Calculated properties

At the PBEsol level, Ca₃CdZn₂N₂As₂ in Pm, #6 (remark: doubtful: the cell and its end members may not have kept one structure) shows an alloy formation enthalpy from the P21/m parent compounds Ca₂ZnNAs and Cd₂ZnNAs of -30.58 meV atom⁻¹.